Simulation summary

formula & space group & case & theory & electronic DOS in a window of about ±0.2 eV centered on the Fermi energy [states/eV per atom] \\
\hline
CoPtSe₄ & P2/m & two-dimensional crystal, number of layers: 3 & HSE06 hybrid DFT & 0.302 \\